Simulation summary

| Crystal | Symmetry | Case | Theory | Remark | Result |
|---|---|---|---|---|---|
| gaseous GeOCl2⁺ | - | doublet, cation of: dichlorooxogermanium | ωB97X-D3(BJ) | - | r(Ge-O) 1.739 angstrom; distance between the central Ge atom and a coordinating Cl atom 2.031 angstrom; bond angle ∠(Cl–Ge–Cl) 126 °; chlorine–germanium–oxygen angle 117 ° |
| InGaZnO4 (space group R3m) doped with 3.1×10²¹ cm⁻³ Lu on 25% of the Ga sites | - | Ga/Zn layer-ordered crystal, periodic neutral dopants, pristine r2SCAN cell, no SOC | HSE06 on r2SCAN geometries | not checked against measurements | number of delocalized host-band carriers per dopant atom 0.00; calculated undoped band-gap energy Eg0 2.996 eV; calculated HOMO–LUMO gap of the doped supercell over the sampled k-points 3.160 eV |
| NiAl | Pm-3m | cleavage on the (211) plane, cut between atomic planes 1.17 Å apart, with Ni and Al outermost on both sides | DFT (r2SCAN) | - | bonds cut per unit area of the cleavage plane 79.8 per nm²; longitudinal elastic constant normal to the plane 324 GPa |
| reaction H2O* + O* → 2 OH* on Si-terminated tetragonal MoSi2(112) precovered with 14.5 O per nm² | - | simulation cell of 1.24 nm² in the surface plane | rev-vdW-DF2 | not checked against measurements; the surface itself rearranges; the layer rearranges into a lower form than its reference; the layer has a lower arrangement that the search missed; may include a further rebuilding of the surface | reaction energy with each species adsorbed separately 0.06 eV |
| SiFI on Si-terminated tetragonal WSi2(112) | - | - | r2SCAN+rVV10//rev-vdW-DF2 | the same calculation in rev-vdW-DF2 missed its lab check | energy of formation from HF(g), SiH4(g), HI(g) and H2(g) -2.88 eV |
| gas-phase reaction BiH2(NHMe) → BiH3 + HN=CH2 | - | - | ωB97M-V//PBE0-D3(BJ) | not checked against measurements | ΔH^‡(298 K), single step 283.4 kJ/mol; Gibbs activation energy of the one-step reaction at 298 K and 1 bar 285 kJ/mol; Gibbs activation energy of the one-step reaction at 500 K and 1 bar 286 kJ/mol; Gibbs activation energy of the one-step reaction at 700 K and 1 bar 286 kJ/mol |
| Si–N scission by HF2⁻(aq) at Si(NH2)2-NH in cyclo-Si(NH2)2NH(SiH2NH)2 (Si3N4 cluster model) | - | with 3 extra explicit water molecules and 1 M etchant, via an associative route | LC-ωPBE-D3(BJ)/SMD//B3LYP-D4 | this method missed its lab check | ΔG of the product complex vs. separated reactants (25 °C) -53.7 kJ/mol |
| the reaction HCl* → Cl* + H* on Si-terminated CoSi2(111) | - | - | r2SCAN+rVV10//rev-vdW-DF2 | the same calculation in rev-vdW-DF2 missed its lab check | barrier height from the adsorbed reactant to the transition state 0.22 eV; transition-state energy referenced to the vapour-phase reactant 0.00 eV |
| gas-phase protolysis Si(CH3)3(N(CH3)2) + HCOOH → Si(CH3)2(N(CH3)2)(OCHO) + CH4 | - | - | PW6B95-D3(BJ)//ωB97X-D3(BJ) | - | reaction enthalpy ΔHr (298 K) -124.0 kJ/mol |
| V_O in low-density a-InGaZnO4 (5.24 g/cm³) | - | 168-atom supercell, sample 6 | DFT (r2SCAN) | a learned potential made the glass; not checked against measurements; the RPA puts such levels lower in energy; corrected for the glass's own relaxation | CTL (+2/0) depth from the CBM, most stable site at each charge -0.06 eV |
| ZnEt2 adsorbed on bare α-MoO3(010) | - | adsorbed as the whole molecule, 0.77 per square nanometre | HSE06-D3//r2SCAN+rVV10 | not checked against measurements; the program warned about an electronic state; the gap nearly closes, so it's sensitive to the cell and method; at best metastable, as a reacted form is lower in r2SCAN+rVV10 | adsorption energy (negative if bound) -0.46 eV |
| Si(111) with adsorbed H covering the rest of the surface | - | band of the symmetric P-H stretch of PH2 bonded to Si (one mode per cell) at the reacting site after the step PH3(g) → PH2* + H* (at two neighbouring top atoms (bare Si and bare Si)), lateral cell size 1.2 nm² | r2SCAN+rVV10 | the product may have lower forms | mean internuclear distance r of the bonds taking part in the stretch 1.423 angstrom; Cartesian interatomic force constant along the bond 19.6 eV/Å² |
| Sr-doped m-HfO2 (P21/c), 3.12 cat% Sr, with 1.56% compensating O vacancies | - | εxx = εyy = -2% referred to the polar phase's (001) plane, this phase's own lowest-energy orientation, one SQS realization, Hf31SrO63 | DFT (PBEsol) | not checked against measurements | calculated band gap (counting any defect levels) 3.88 eV |
| initially pristine α-Al2O3(0001) with HBr adsorbed at 2.9 nm⁻² | - | reaction HBr(g) → HBr(surface, split or whole), lateral cell area of 1.37 nm² | rev-vdW-DF2//r2SCAN+rVV10 | not checked against measurements | average reaction energy from zero to this coverage -2.01 eV; incremental reaction energy, averaged from 0.7 per nm² up to this coverage -2.00 eV |
| S at the Mo(001)/TiN(001) coincidence interface | - | one solute atom per 0.79 nm², with TiN strained -0.7% and -0.7% to fit a 8:9 surface-cell match at 45° rotation | DFT (r2SCAN) | not checked against measurements; an idealized interface, with no sites tried inside the TiN | surface segregation energy E_seg^surf relative to substitution in bulk Mo, solute on the Mo fracture surface (negative if bound) -5.58 eV |
| single H trapped at an O vacancy in amorphous In–Zn–O with an In:Zn cation ratio of 1:3 | - | mean of 3 sites, each with 4 Zn nearest neighbours | hybrid DFT (HSE06) | a learned potential made the glass; not checked against measurements; leaves out levels buried in the valence band; some of its traps are shallow in r2SCAN, and may ionise in a larger cell | ε_def − E_CBM (occupied Kohn-Sham level), q = -1 -0.76 eV |